Calculated properties

We ran r²SCAN+rVV10 on KPd2In3 (P6/mmm) and found that its bulk modulus B is 60 GPa. We ran DFT-r2SCAN on V12CuGe3 (Pmmm) and found that its bulk modulus B is 158 GPa. When the (21-31) surface of Y6OsO12 (R-3) is calculated with DFT-r2SCAN, the surface energy γ is 0.99 J m-2. When hexagonal Pd2Ge (P-62m, hexagonal) is calculated with r²SCAN with the coupling to phonons, the Sommerfeld constant from r2SCAN with any spin-orbit coupling correction included is 1.92 mJ/(mol K²). We ran DFT-r2SCAN on NdFe6Ga6 (Immm, orthorhombic) and found that its E_form is -0.24 eV per atom. We ran r²SCAN+U on Ag2MnV2O7 (P-42_1m, tetragonal) and found that its cell volume per atom is 15.2 Å3/atom. When HgSO4 (Pmn2_1, orthorhombic) is calculated with r²SCANh, the E_form is -1.15 eV per atom. Experimentally, it has a formation enthalpy of -704 kJ/mol (orthorhombic). When CaCu3Zn2 (Cmmm, orthorhombic) (spin-orbit: if heavy) is calculated with phonons alone in r²SCAN, at 300 K, the r2SCAN electron-phonon resistivity at 300 K, SOC-corrected where applicable is 8.41 μΩ·cm and the electronic mean free path ℓ at T = 300 K is 11.5 nm. When LaHf2Ir2 (I4/mmm, tetragonal) is calculated with r²SCAN, with independent particles, the optical constant k of the film at 193 nm is 2.22, the refractive index n of the film at 193 nm is 1.45 and the layer thickness d (OD = 3, λ = 193 nm) is 49 nm. When TaV2W2Si10 (I4/mmm, tetragonal) is calculated with r²SCAN, for the best-conducting or the mean polarisation (remark: above a zero of ε1 at 1.17 eV that is too damped to count), the lowest plasmon resonance energy (max-conductivity or avg. polarization) is 21.35 eV. When TmPdZn (P-62m, hexagonal) is calculated with DFT-r2SCAN, the r2SCAN plasma frequency is 4.03 eV, the ρ(300 K) for 8 nm × 8 nm wire from r2SCAN is 43.5 μΩ·cm, the Ziman resistivity ρe-ph at T = 77 K (r²SCAN) is 11.30 μΩ·cm, the Drude relaxation time at 300 K (r2SCAN) is 5.7 fs, the r2SCAN phonon-limited TCR at 300 K is 0.343 % per K and the ρ_max/ρ_min over crystal directions is 1.76. We ran DFT-r2SCAN on Sc5GeTe4 (I4/m, tetragonal) and found that its computed VBM–CBM gap is 0.00 eV. We ran DFT-r2SCAN on the (110) surface of Mg4AgZn (I422) and found that its surface energy γ is 0.85 J m-2. We ran DFT-HSE06 on CuAl3As2Se2 (P-4m2, tetragonal) and found that its cell volume per atom is 22.4 Å3/atom. When Sc6Co2Ru (Immm, orthorhombic) is calculated with DFT-r2SCAN, the computed VBM–CBM gap is 0.00 eV. When BaCd4Ge2 (Cmmm, orthorhombic) is calculated with r²SCAN with the coupling to phonons, the Sommerfeld constant from r2SCAN with any spin-orbit coupling correction included is 6.04 mJ/(mol K²). We ran DFT-HSE06 on orthorhombic perovskite ZnGeO3 and found that its computed VBM–CBM gap is 4.01 eV. We ran phonons alone in PBEsol, with the spins held in order, at 300 K on Mn3Ga2Al (Cmmm, orthorhombic) (remark: relaxed again to a c axis 7% shorter than its try's) and found that its electron MFP for e-ph scattering ℓe-ph(300 K) is 8.5 nm and its phonon contribution to the electrical resistivity at 300 K is 20.30 μΩ·cm. When the (2-1-16) facet of GaMoF6 (R-3, rhombohedral) is calculated with r²SCAN+U, the surface energy γ is 0.97 J m-2. We ran r²SCAN+U on SrCoF5 (P2_1/c, monoclinic) and found that its density is 4.36 g/cc and its energy above the convex hull of competing phases is -29 meV/atom. When Ga2SiTe (I-42d, tetragonal) is calculated with r²SCAN with spin-orbit coupling, the r²SCAN bandgap Eg with SOC is 0.94 eV. When KLaTe2 (R-3m) is calculated with DFT-HSE06, the computed minimum direct band gap is 2.85 eV. When In2SiTe (I-42d, tetragonal) (temperature: 600, bands: hse06, carriers: electrons, doping: 19) is calculated with r²SCAN's bands fitted to HSE06's (with spin-orbit coupling), the Eg of the adopted band structure in HSE06 with spin-orbit interaction is 0.98 eV. We ran DFT-r2SCAN on the (1 1 0) facet of BeCdGe2Sb4 (I-4, tetragonal) and found that its surface energy γ is 0.57 J m-2.